Computed values

Sr2PbO4-type Cd2SnO4, (010) surface plane, 5.1 Å slab / MACE-MPA-0 (machine-learned potential) / surface energy: 0.8 J/m2